## half-Heusler TiPtGe [F4̄3m, no. 216]
HSE06 hybrid DFT results
computed minimum direct band gap: 2.55 eV

## Ti₅Ni₃ [Cmcm, no. 63]
r2SCAN meta-GGA results
computed bandgap energy: 0.00 eV

## SrPd₃P₂ [C2/m, no. 12]
r2SCAN meta-GGA results
atomic volume: 17.4 A^3/atom

## AuTaO4 [P-1]
r²SCAN+U results
total magnetic moment per atom: 0.00 μB/atom

## K₃Cu₈Te₂S₄ [C2/m, no. 12]
r²SCAN+rVV10 results
total magnetic moment per atom: 0.00 μB/atom

## NiZn5 [P-62m]
r²SCAN+rVV10 results
heat of formation: -0.12 eV/atom

## Bi₃In₃Se₈ [R3̄m, no. 166]
r²SCAN+rVV10, for the best-conducting or the mean polarisation results
remark: above a zero of ε1 at 0.98 eV that is too damped to count
lowest plasmon energy (best-conducting or mean polarization): 14.81 eV

## Pd₂Ag₂Al [I4/mmm, no. 139]
r2SCAN meta-GGA results
heat of formation: -0.50 eV/atom

## M'-type YTaO₄
r2SCAN meta-GGA results
clamped-ion permittivity ε_∞ computed with the r2SCAN functional: 4.30

## CaPtAl₆(001) surface [P4/mmm, no. 123]
r2SCAN meta-GGA results
workfunction: 3.42 eV

## CoRu₃ [P6₃/mmc, no. 194]
DFT-LDA results
shear modulus μ: 182 GPa
elastic modulus: 466 GPa

## InSbTe₄ [P1̄, no. 2]
HSE06+D3 results
heat of formation: -0.10 eV/atom

## YAu₂Al [P6₃/mmc, no. 194]
r2SCAN meta-GGA results
shear modulus μ: 48 GPa
elastic modulus: 126 GPa

## Ca₂W₃O₈ [Cm, no. 8]
r²SCAN+U results
ρ_calc: 7.69 g cm⁻³
formation energy with respect to competing phases: 170 meV/atom

## YCuSb2 [P4/nmm]
r2SCAN meta-GGA results
mean interband contribution to Im ε between 800 and 2500 nm: 17.1
average 700–1350 nm optical absorption per particle volume for a small spherical nanoparticle in water: 6.0 μm² per μm³
average 400–700 nm optical absorption per particle volume for a small spherical nanoparticle in water: 13.0 μm² per μm³

## Ge₄SeS₃ [P1̄, no. 2], temperature: 600, bands: hse06, doping: 19
r²SCAN's bands fitted to HSE06's (with spin-orbit coupling) results
band gap (+) or band overlap (−) of the band structure used, in HSE06 with SOC: 1.60 eV

## RaCa₂Y₆O₁₂ [P6̄, no. 174]
HSE06 hybrid DFT results
computed minimum direct band gap: 4.67 eV

## Mn₃Fe₃Ga₂ [P6̄m2, no. 187]
r2SCAN meta-GGA results
atomic volume: 13.3 A^3/atom

## Sn3Te4 [R-3m]
vdW-DF3-opt2 results
total magnetic moment per atom: 0.00 μB/atom

## monoclinic RbTaO3 [C2/m]
r2SCAN meta-GGA results
ρ_calc: 6.27 g cm⁻³
formation energy with respect to competing phases: -14 meV/atom
crystal binding energy relative to isolated atoms: 6.30 eV/atom

## LaMg12 [I4/mmm]
r2SCAN meta-GGA results
photon-energy span of the hyperbolic band: 0.00 eV
chroma C*: 3
CIELAB L*: 90
CIELAB a*: 3
yellowness (b*): 0.0
lowest of the three principal plasma energies: 3.40 eV

## alpha-TiCr₂(331) surface, no spin
r2SCAN meta-GGA results
surface energy: 3.39 J m-2

## TiSnO4 [P-421m], temperature: 300, grain: 20
r2SCAN meta-GGA results
c-axis phonon thermal conductivity κ_ph at T = 300 K (Boltzmann transport equation, r²SCAN meta-GGA): 7.38 W m⁻¹ K⁻¹

## Ga₃VO₇ [R3m, no. 160]
r2SCAN meta-GGA results
BTE-calculated LTC along the a axis at 300 K using r2SCAN: 4.34 W m⁻¹ K⁻¹
b-axis lattice thermal conductivity at 300 K from the Boltzmann transport equation with r2SCAN: 4.34 W m⁻¹ K⁻¹
c-axis phonon thermal conductivity κ_ph at T = 300 K (Boltzmann transport equation, r²SCAN meta-GGA): 4.10 W m⁻¹ K⁻¹
MFP below which phonons contribute 50% of κ_lat at 300 K (r²SCAN, BTE): 27.6 nm
average lattice thermal conductivity κ_L at 300 K without isotope scattering (Boltzmann transport equation, r2SCAN): 4.27 W m⁻¹ K⁻¹
four-phonon contribution to the total scattering rate of heat-carrying phonons at 300 K (BTE, r2SCAN): 29.2 %

## IrSb₂ [P2₁/c, no. 14]
r²SCAN+rVV10, at 300 K with vibrations results
phonon-corrected volume V at 300 K from the r2SCAN meta-GGA: 22.26 A^3/atom

## Mg₃MoN₄ [Pmn2₁, no. 31]
r²SCAN+rVV10 results
ρ_calc: 3.68 g cm⁻³
formation energy with respect to competing phases: -62 meV/atom
crystal binding energy relative to isolated atoms: 4.86 eV/atom

## Bi₂Se₂S [Pnma, no. 62]
AMSET (on HSE06's bands) results
photodiode electron mobility μ_n: 35.3 cm²/(V s)
hole mobility in the photodiode: 12.5 cm²/(V s)

## Y₄GeN₃ [P6₃/mmc, no. 194]
r2SCAN meta-GGA results
atomic volume: 16.9 A^3/atom

## HgIn4Te3 [C2/m], (10-1) surface
r2SCAN meta-GGA results
remark: perhaps lowered by a distortion
surface energy: 0.23 J m-2

## Bi₂SbTe₃ [P3̄m1, no. 164]
HSE06+D3 results
heat of formation: -0.21 eV/atom

## Cd₅SeS₄ [Cmc2₁, no. 36]
r2SCAN meta-GGA results
heat of formation: -0.80 eV/atom

## GdPdSi3 [I4mm]
r²SCAN+rVV10 results
shear modulus μ: 49 GPa
elastic modulus: 129 GPa